{"compound": "orthorhombic Al6Re", "space_group": "No. 63", "system": "off-center substitutional Cl at the Al site, the 8g Al site", "method": "r²SCAN", "remark": "not checked against measurements; a lower pair with a displaced host atom isn't counted", "formation energy relative to that of Cl's most stable site (extreme Al-rich limit, where a native defect costs no energy) [eV]": 1.48, "formation energy relative to that of Cl's most stable site (extreme Re-rich limit, where a native defect costs no energy) [eV]": 0.37, "formation energy relative to that of Cl's most stable site (chemical potentials midway between their two extremes) [eV]": 0.59}
{"compound": "Al3Y", "space_group": "P63/mmc", "system": "interstitial Cl next to a vacancy of Y", "method": "PBEsol", "remark": "not checked against measurements", "formation energy relative to that of Cl's most stable site (extreme Al-rich limit, where a native defect costs no energy) [eV]": 0.00, "formation energy relative to that of Cl's most stable site (extreme Y-rich limit, where a native defect costs no energy) [eV]": 4.04, "formation energy relative to that of Cl's most stable site (chemical potentials midway between their two extremes) [eV]": 2.01}